First-principles data

Compound & Space group & System & Functional & Remark & Theoretical energy gap [eV] \\
\hline
La$_{2}$InGe & #38 & (110) slab, d$_{slab}$ = 9.4 Å & LDA & - & 0.0 \\
Y$_{2}$RuIn$_{3}$ & #194 & - & HSE06 & - & 0.0 \\
V$_{2}$AgO$_{6}$ & #2 & (100) slab, d$_{slab}$ = 10.4 Å & HSE06 & - & 1.5 \\
Au$_{2}$Cu$_{3}$Al$_{2}$ & #12 & (001) slab, d$_{slab}$ = 18.9 Å & HSE06 & - & 0.0 \\
AuNiBi$_{2}$ & #164 & (10$\bar{1}$0) slab, d$_{slab}$ = 11.3 Å & HSEsol+SOC & - & 0.0 \\
CuAuLi$_{8}$ & #88 & - & HSEsol+SOC & - & 0.0 \\
Pt$_{2}$GeSn & #59 & - & BLYP & - & 0.0 \\
VCo$_{3}$ & #194 & (0001) slab, d$_{slab}$ = 12.0 Å & r²SCAN & doubtful & 0.0 \\
Sr$_{5}$Mg$_{4}$Zn & #123 & (101) slab, d$_{slab}$ = 4.0 Å & HSE06 & - & 0.0 \\
YWN$_{2}$ & #62 & (001) slab, d$_{slab}$ = 15.6 Å & HSE06 & - & 0.0 \\
KAgReBr$_{3}$Cl$_{3}$ & #1 & - & TM & doubtful & 1.0 \\
HfTaTi$_{2}$Se$_{8}$ & #8 & two-dimensional structure, 2-layer slab & rVV10 & - & 0.0 \\
IrO$_{3}$ & #167 & (11$\bar{2}$0) slab, d$_{slab}$ = 12.0 Å & vdW-DF2 & - & 0.0 \\
Ga3Al2PAs4 & Cm & - & HISS+SOC & - & 2.2 \\
MnAu$_{3}$ & - & (100) thin film, ≈8 Å thick, Au → Ag substitution at the outermost Au sites & HSE06 & - & 0.0 \\
VNi$_{3}$RuSi$_{3}$ & #24 & - & PBEsol & - & 0.0 \\
MgPd$_{3}$Cu$_{2}$ & - & (10$\bar{1}$0) thin film, parent-cubic {211} orientation, thickness of about 7 Å, with replacement of the outermost copper by gold & HSE06 & - & 0.0 \\
WTiSiC$_{3}$ & #156 & (11$\bar{2}$0) slab, d$_{slab}$ = 6.3 Å & PBEsol+DMFT & - & 0.0 \\
K4H3F & I4/mmm & - & HSE06 & - & 4.8 \\
Te$_{2}$O$_{3}$F$_{2}$ & #2 & two-dimensional structure, 1L & rVV10 & - & 3.2 \\
IrRhNi$_{2}$Al$_{4}$ & #166 & (11$\bar{2}$0) slab, d$_{slab}$ = 10.4 Å & HSE06 & - & 0.0 \\
PtGeS & #29 & (100) slab, d$_{slab}$ = 11.7 Å & LDA & doubtful: the gap is so narrow that the bands may be crossed or inverted & 0.1 \\
Hf$_{4}$SbAs$_{2}$P & #187 & (11$\bar{2}$0) slab, d$_{slab}$ = 7.5 Å & HSE06 & - & 0.0 \\
MgCe2Cu2 & P4/mbm & - & r²SCAN & - & 0.0 \\